First-principles data

Compound; Case; Functional; Remark; Isotropic component of the aluminum-27 hyperfine interaction [MHz]; b(²⁷Al) = (A_∥ − A_iso)/2 [MHz]
α-alumina; N-on-O substitution neighboring a N-on-O substitution, charge +2, spin 1, about C1 symmetry, nucleus: Al with 5 O at 1.85 to 1.97 Å and 1 N at 2.01 Å, 2.79 Å from the atom with the most spin; r2SCAN on HSE06 geometries; the isotropic part lacks core polarization; 27.6; 4.02